Computed values

vacancy-ordered double perovskite cesium hexabromostannate
functional: HSE06
theoretical band gap: 2.73 eV

Sn4CO (space group P2/m)
functional: HSE06
bulk modulus: 46 GPa